DFT results

compound; symmetry; case; method; remark; result
PdGeF₆(0001) surface; #148; terminated by half a layer of Pd over 3 F; DFT-r2SCAN; -; outward relaxation of surface Pd atoms relative to the slab center -1.14 Å
B-Ta2O5; C2/c; interstitial Au; r2SCAN with HSE06 band edges; further charges may be stable; emission FWHM at 300 K for electron capture in charge state +3 0.73 eV